{"compound": "Cu-Au-Zn compound CuAu3Zn6", "space_group": "P2_1/m", "method": "r2SCAN", "DOS at the Fermi level (SOC included) [per eV per atom]": 0.24}
{"compound": "lithium rhodium hydride (Li3RhH4)", "space_group": "Cmcm", "method": "r2SCAN", "VB1–VB2 splitting [eV]": 0.00}
{"compound": "lanthanum manganese iridium phosphide (La2MnIr3P4)", "space_group": "P-4m2", "method": "r2SCAN", "elastic stiffness constant C11 [GPa]": 254, "elastic stiffness constant C12 [GPa]": 104, "elastic stiffness constant C13 [GPa]": 106, "elastic stiffness constant C33 [GPa]": 240, "elastic stiffness constant C44 [GPa]": 84.4, "elastic stiffness constant C66 [GPa]": 56.4}
{"compound": "cesium bismuth tin bromide (CsBiSn2Br8)", "space_group": "P-1", "method": "r2SCAN+rVV10", "principal component of the electric field gradient at the cesium site [×10²¹ V/m²]": -8.96, "electric field gradient asymmetry η at the cesium nucleus": 0.94, "Cs quadrupolar coupling constant CQ (absolute value) [MHz]": 0.743, "highest NQR transition frequency for Cs [MHz]": 0.144, "principal component of the electric field gradient at the bismuth site [×10²¹ V/m²]": 14.1, "electric field gradient asymmetry η at the bismuth nucleus": 0.55}